First-principles data

## Fe2LaSi (R3m), neutral Si monovacancy (VSi), vs. pure elements, 32 atoms/cell
r²SCAN+rVV10 results
formation enthalpy: 3.44 eV

## GeSb4Se4 (P-3m1), As on the Ge site (AsGe), 1 of 4 replaced
rVV10 results
calculated HOMO-LUMO gap: 0.000 eV